Within DFT (r2SCAN), TaSi2/InP(001) is found to have an interface energy of 1.41 J/m².

a cubic CdS(100)/InAs(100) stack, lattice match 4 was studied in r2SCAN+rVV10 with dielectric-dependent hybrid r2SCAN band edges (remark: this method missed its lab check), where its conduction offset (film less substrate) equals 1.05 eV.

PdSi/AlSb(001) was studied in DFT (r2SCAN), where its interface energy equals 0.37 J/m².

Within r2SCAN+rVV10 with HSE06 band edges, a LaCuOSe(102)/ZnSb(010) stack is found to have a valence offset (film less substrate) of -0.68 eV.

Within r2SCAN+rVV10, I41/amd In2S3(001) on Pm-3m SrTiO3(100) is found to have a work of separation of 1.03 J/m², a shortest distance across of 2.22 Å and an interface dipole of 2.96 eV.

the interface of SrxPb1−xSnO3 (x = 0.5) with SrZrxTi1−xO3 (x = 0.5), coherently strained to (001)-oriented SrZr0.5Ti0.5O3 was studied in a dielectric-dependent hybrid + SOC (remark: this method failed a lab check: barrier for electrons), where its electron barrier from the first layer into the second equals 0.564 eV.

I4/mmm In(101) on P-3m1 SrMg2As2(0001) was studied in r2SCAN+rVV10 (remark: this method failed a lab check: work of separation), where its work of separation equals 0.76 J/m².

a Zr3GeO8(001)/Bi12GeO20(100) stack was studied in r2SCAN+rVV10 with HSE06 band edges, where its valence offset (film less substrate) equals -0.86 eV.

Within r2SCAN+rVV10, the SrMg(100)/Mo(100) interface is found to have a work of separation of 2.54 J/m², a shortest distance across of 2.76 Å and a contact potential of -0.63 eV.

Within r2SCAN+rVV10, I41/amd Zr9S2(001) on P42/mnm SnO2(100) (remark: this method failed a lab check: work of separation) is found to have a work of separation of 4.73 J/m².

Mo3Si/Si(110), with interfacial Pt was studied in DFT (r2SCAN), where its interface energy equals 0.84 J/m².

Within DFT (r2SCAN), Y0.9La0.1O1.5 in contact with 4H-SiC (remark: a learned potential made the glass) is found to have an insulator density of 5.035 g/cm³ and an insulator's optical permittivity of 3.780.

Within DFT (r2SCAN), interfacial In occupying an Ge-or-Si site in the NiSi0.5Ge0.5(10-1)/Si0.5Ge0.5(111) contact (incorporated dose: 1.88x10^14 at/cm2) (remark: an idealized interface; this method failed its lab check) is found to have an electron barrier of 0.45 eV and a hole barrier of 0.15 eV.

Within r2SCAN+rVV10, the PtGe(001)/ZrOS(100) interface (remark: this method failed a lab check: work of separation) is found to have a work of separation of 1.66 J/m².

Within a dielectric-dependent hybrid + SOC, the interface of LaInxLu1−xO3 (x = 0.25) with LaScO3, coherently strained to (001)-oriented LaScO3 (remark: this method failed a lab check: barrier for electrons) is found to have an electron barrier from the first layer into the second of -0.284 eV.

Within r2SCAN+rVV10, the RuO2(110)/Sb2Te3(0001) interface is found to have a shortest distance across of 2.18 Å and an interface dipole of 0.77 eV.

Fd-3m ZrMo2(100) on P63mc MgTe(11-20) was studied in r2SCAN+rVV10, where its shortest distance across equals 2.77 Å and its interface dipole equals -0.42 eV.

Within r2SCAN+rVV10 with HSE06 band edges, ZrS2/PtSe2 bilayer is found to have an electron barrier from the lower sheet into the upper of -0.821 eV.

Within r2SCAN with HSE06 band edges, ZrVSi/AlGaN2(0001) (remark: this method failed its lab check) is found to have an electron barrier of 0.82 eV and a hole barrier of 3.37 eV.

Within r2SCAN+rVV10 with HSE06 band edges, W(111)/1L-Sb2Te3 (remark: the sheet didn't stay whole; this method failed a lab check: a barrier's change between two contacts, against spectra) is found to have an electron barrier of 0.023 eV and a hole barrier of 0.711 eV.

Within r2SCAN with HSE06 band edges, Ag/4H-SiC(000-1) (remark: this method failed its lab check) is found to have an electron barrier of 1.16 eV and a hole barrier of 1.97 eV. When Ag on SiC (6H) is measured, the Schottky barrier for electrons is 1.1 eV ((000-1) face, n-type, C-face, as-deposited contact) and the Schottky barrier for holes is 1.15 eV (p-type, photoresponse).

a VNi3(112)/rhombohedral Ga2O3(0001) Schottky contact was studied in r2SCAN+rVV10 with HSE06 band edges (remark: this method failed a lab check: a barrier's change between two metals on one substrate), where its electron barrier equals 1.16 eV and its hole barrier equals 3.48 eV.

Ga0.8Mg0.2O1.4 in contact with GaN was studied in dielectric-dependent PBE0 (remark: a learned potential made the glass), where its computed insulator gap equals 4.902 eV.

Ni2Si(210) covered by In(101) was studied in r2SCAN+rVV10, where its work of separation equals 1.99 J/m², its work of adhesion (at most twice the metal's surface energy) equals 1.03 J/m², its contact angle equals 0 degrees and its spacing equals 1.93 Å.

Sm0.9Sr0.1O0.88N0.38 in contact with GaN was studied in dielectric-dependent PBE0 (remark: a learned potential made the glass; 4f levels left out), where its computed insulator gap equals 3.139 eV.

Within r2SCAN with HSE06 band edges, PdGa/InGaAs2(001) (remark: this method failed its lab check) is found to have an electron barrier of 0.07 eV and a hole barrier of 0.45 eV.

Si0.5Ti0.5O1.22N0.52 in contact with GaN was studied in r2SCAN with hybrid band edges (remark: a learned potential made the glass), where its hole barrier equals 0.087 eV.

Within hybrid DFT (HSE06), S substituting for N at the Pt(001)/GaN(0001) interface (incorporated dose: 1.42x10^14 at/cm2) (remark: the cell has a built-in field; a lone dopant may differ; an idealized interface; the same calculation in r2SCAN failed its lab check on Si and Ge) is found to have an electron barrier of 1.81 eV and a hole barrier of 1.39 eV.

an YPd3(111)/InGaO3(0001) Schottky contact was studied in r2SCAN+rVV10 with HSE06 band edges (remark: this method failed a lab check: a barrier's change between two metals on one substrate), where its electron barrier equals -0.12 eV and its hole barrier equals 3.41 eV.

Within r2SCAN with HSE06 band edges, Na on GaSb(001) (remark: this method failed a lab check: a barrier's change between two contacts on one III–V crystal; this method failed a lab check: a barrier's change between two nitrides or other such compounds on Si or Ge) is found to have an electron barrier of 0.04 eV and a hole barrier of 0.49 eV.

RuSi(110) covered by Ba(110) was studied in r2SCAN+rVV10, where its work of separation equals 1.91 J/m², its work of adhesion (at most twice the metal's surface energy) equals 0.80 J/m², its contact angle equals 0 degrees and its spacing equals 2.69 Å.

Within r2SCAN with hybrid band edges, Y0.8Ba0.2O1.4 in contact with 4H-SiC (remark: a learned potential made the glass) is found to have a hole barrier of 2.327 eV.